Simulation summary

compound; symmetry; theory; result
cubic ordered HfAuIn0.75Ga0.25; P-43m; HSE06; formation energy -0.49 eV/atom
rhombohedral Al5In2Sb4As3; R3m; AM05; calculated smallest direct gap 0.303 eV